Au-In compound Au4In [I4/m, tetragonal], (100) surface plane, d_slab = 13.2 Å by r²SCAN+D3(BJ) (remark: doubtful: the cells may differ in a second way, such as a distortion that only some of them made, so their differences needn't come from the stated change) => work function φ 4.5 eV
Mo-Cr-Fe compound Mo2Cr3Fe [R-3m, rhombohedral], tungsten dopant on a molybdenum site (WMo), 1 in every 8 substituted by r²SCAN => substitutional energy -0.1 eV
CaCu2GeS4(100) surface [I-42m, tetragonal], d_slab = 14.5 Å by SG4 => electron affinity 3.6 eV
Ag2ZnSiO4 [Pc], Cd substituting for Zn, 1 in 4 by r²SCANh => computed largest energy gap near the Fermi level 1.750 eV, computed energy of the lowest unoccupied state relative to the highest occupied state 1.750 eV
Fe-Ir-Rh compound FeIr4Rh3 [C2/m, monoclinic], (010) surface plane, d_slab = 4.0 Å by optB88-vdW => net spin moment 0.3 μB per atom
rubidium lithium lead chloride (RbLiPbCl6) [P312, trigonal], (11-20) surface plane, d_slab = 13.2 Å by r²SCAN => valence band maximum below the vacuum level 6.8 eV
Pd-Ni-Au-Sn compound PdNi2Au3Sn6 [P-3m1, trigonal], (10-10) surface plane, d_slab = 3.6 Å by r²SCAN => average DOS within approximately ±0.2 eV of the Fermi level 0.587 states/eV per atom
palladium selenide (Pd3Se2) [Cmcm, orthorhombic], chlorine dopant on a selenium site (ClSe) (8-fold site), 1 in every 12 substituted by r²SCAN => lattice constant a 3.619 angstrom, b-axis lattice constant 12.23 angstrom, unit-cell parameter c 7.810 angstrom, average of the 8 shortest interatomic distances from the doping site 2.816 angstrom, relative change in volume per atom 0.335 %